DFT results

Crystal & Space group & Case & Method & Remark & Electron-phonon coupling constant λ & Electrons' mean free path at 300 K [nm] \\
\hline
NiGe$_2$ & Pnnm, no. 58 & - & DFT-r2SCAN & - & 0.405 & 7.948 \\
PtRh$_3$ & Pmm2, no. 25 & using the PtAu$_3$ cell parameters & DFT-r2SCAN & doubtful & 2.320 & 0.718 \\